| Formula | System | Method | Remark | XPS chemical shift ΔE$_{b}$ of the In 3d level relative to its mean in the defect-free film [eV] |
|---|---|---|---|---|
| amorphous InGaZnO4 of low density (5.53 g/cm³) | In atom (neighbours O at 2.05, 2.08, 2.13, 2.20 and 2.26 Å; nearest metal Zn at 3.10 Å; 2.15 Å from the defect) at an O vacancy (charge +2; the missing O was bonded to 2 In, 1 Ga and 1 Zn; nearest metals Ga at 2.0 Å, Zn at 2.0 Å, In at 2.2 Å, In at 2.7 Å and In at 2.8 Å) | r2SCAN ΔSCF | not checked against measurements; a learned potential made the glass; without the cell's charged background, about 0.2 eV higher per unit of positive charge | 0.59 |
| amorphous form of In$_{2}$O$_{3}$ | In atom (with a share of the trapped electrons; neighbours O at 2.05, 2.07 and 2.29 Å; nearest metal In at 2.87 Å; 1.62 Å from the defect) at an O vacancy (charge 0; the missing O was bonded to 4 In; nearest metals In at 1.6 Å, In at 1.8 Å, In at 2.2 Å, In at 2.5 Å and In at 3.6 Å) | r2SCAN ΔSCF | not checked against measurements; a learned potential made the glass | -0.39 |
| a-InGaZnO (In:Ga:Zn = 4:2:3) | In atom (neighbours O at 2.03, 2.16, 2.28, 2.34 and 2.38 Å; H at 1.87 Å; nearest metal In at 3.17 Å; 1.87 Å from the defect) at interstitial H (charge -1; as H on metal; nearest metals In at 1.9 Å, In at 1.9 Å, Ga at 2.8 Å, Ga at 2.9 Å and In at 3.2 Å) | LAK ΔSCF on r2SCAN geometries | not checked against measurements; a learned potential made the glass; usually not the lowest form at this charge; without the cell's charged background, about 0.2 eV higher per unit of positive charge | 0.08 |